Calculated properties

Formula  Space group  Method  Bulk modulus [GPa]  measured
Mn4W2O9  Cc  r²SCAN+U  157  -
V9Os3Ir2B22  P-6m2  r²SCAN  301  -
Be4N2Se  Fd-3m  r²SCAN  165  -
LaTh3Co8  P-4m2  r²SCAN  105  -
BaC3P3O9NH10  P-1  r²SCAN  36  -
Cs6Te2S  I4/mmm  r²SCAN+rVV10  13  -
CuMoO4  Cmcm  r²SCAN  75  CuMoO4 (γ, P-1): bulk modulus 62 GPa (second-order Birch-Murnaghan fit, B' fixed at 4, high-pressure powder XRD)
TaMoO4  Cmmm  r²SCAN  233  -